{"formula": "clean m-HfO2(-111)", "case": "surface Hf atom (bonded to 6 O, and to Cl of the adsorbate; 1.3 Å below the adsorbate-free surface's top heavy atom; one of 2 alike) beside intact adsorbed BCl3, adsorption density 0.76 nm⁻²", "xc": "r²SCAN ΔSCF on r²SCAN+rVV10 geometries", "remark": "its lab check passed, but had no case like this; its calibration, in a metal, may not carry over; less sure for a transition metal in a compound", "E_B(Hf 4f7/2) (adsorbate-free surface E_vac = 0, calibrated to one experimental line) [eV]": 21.69}